Calculated properties

## clean GaN(0001̄)-(2×2) with Ga adatoms, neutral Y atom on Ga's site, 1.05 nm² supercell
r2SCAN+rVV10 results
Bader charge of the Y atom (in an adatom's place): 1.97 e
q_Bader(Y), second atomic layer: 2.10 e
Bader charge of Y in layer 4: 2.00 e
net Bader charge on the Y atom in the sixth atomic layer: 2.00 e

## InAl3P4 in P-43m, Y on In's site, an ordered alloy
DFT-r2SCAN results
yttrium Bader net charge at a total defect charge of 0: 1.85 e